formula  symmetry  case  method  remark  result
gallium nitride (GaN)  P63mc, hexagonal  Cr on Ga's site at the threading edge (a-type) dislocation, Burgers vector 1/3⟨11-20⟩, line along [0001], glide plane (1-100), core structure: 5/7 ring, one defect per 10.4 Å of line  DFT-r2SCAN  this method missed its lab check in Si  binding energy to the dislocation (positive if they attract, Fermi level 1.14 eV above the valence band) 0.81 eV; binding energy to the dislocation (positive if they attract, Fermi level 1.99 eV above the valence band) 1.49 eV
Cu  Fm-3m, cubic  Ru on Cu's site at the 1/2⟨110⟩ edge dislocation, slip vector 1/2⟨110⟩ on (111), line sense along ⟨112⟩, one defect per 8.7 Å of dislocation length  r²SCAN on PBEsol geometries  this method missed its lab check  binding energy to the dislocation (positive if they attract) 0.07 eV
Si  Fd-3m, cubic  interstitial O at the Lomer edge dislocation, Burgers vector 1/2⟨110⟩, line along ⟨110⟩, glide plane (001), core structure: 5/7 ring, one defect per 15.4 Å of line  DFT-r2SCAN  this method missed its lab check; the crystal between the cell's cores is strongly sheared  binding energy to the dislocation (positive if they attract, charge 0) 1.50 eV
SiC  P63mc, hexagonal  N on C's site at the C core of the basal 90° Shockley partial, 4H polytype, Burgers vector 1/3⟨1-100⟩, line along ⟨11-20⟩, glide plane (0001), core structure: glide set, with the double-period reconstruction, one defect per 12.3 Å of line  HSE06 on r²SCAN geometries  the same calculation in r2SCAN missed its lab check in Si  binding energy to the dislocation (positive if they attract, charge +1) 0.55 eV
gallium arsenide (GaAs)  F-43m, cubic  Mg on Ga's site at the perfect screw dislocation, Burgers vector 1/2⟨110⟩, line along ⟨110⟩, core structure: glide set, reconstructed with a double period, one defect per 16.0 Å of line  HSE06 on r²SCAN geometries  the same calculation in r2SCAN missed its lab check in Si  binding energy to the dislocation (positive if they attract, Fermi level 0.17 eV above the valence band) 1.06 eV; binding energy to the dislocation (positive if they attract, Fermi level 1.16 eV above the valence band) 0.54 eV
W  Im-3m  Bi on W's site at the 1/2⟨111⟩ 71° mixed dislocation, Burgers vector 1/2⟨111⟩, line along ⟨111⟩, glide plane (110), one defect per 8.2 Å of line  DFT-PBEsol  the same calculation in r2SCAN missed its lab check  binding energy to the dislocation (positive if they attract) 2.04 eV
Mo  Im-3m, cubic  Ag on Mo's site at the 1/2⟨111⟩ screw dislocation, b = 1/2⟨111⟩, line direction ⟨111⟩, defect spacing of 8.1 Å along the line  r²SCAN on PBEsol geometries  this method missed its lab check in other metals  binding energy to the dislocation (positive if they attract) 0.93 eV
Ir  Fm-3m, cubic  interstitial F at the 1/2⟨110⟩ 60° dislocation, slip vector 1/2⟨110⟩ on (111), line sense along ⟨110⟩, one defect per 8.1 Å of dislocation length  r²SCAN on PBEsol geometries  this method missed its lab check in other metals  binding energy to the dislocation (positive if they attract) 3.74 eV
Ge  Fd-3m, cubic  Al on Ge's site at the 90° Shockley partial, Burgers vector 1/6⟨112⟩, line along ⟨110⟩, glide plane (111), core structure: glide set, with the double-period reconstruction, one defect per 16.1 Å of line  DFT-r2SCAN  this method missed its lab check in Si  binding energy to the dislocation (positive if they attract, Fermi level 0.02 eV above the valence band) 0.32 eV; binding energy to the dislocation (positive if they attract, Fermi level 0.24 eV above the valence band) 0.32 eV
Ru  P63/mmc, hexagonal  interstitial B at the prismatic ⟨a⟩ edge dislocation, b = 1/3⟨11-20⟩, ξ ∥ [0001], gliding on (1-100), periodic images of the defect 8.5 Å apart along the line  RPBE on PBEsol geometries  the same calculation in r2SCAN missed its lab check in other metals  binding energy to the dislocation (positive if they attract) 1.90 eV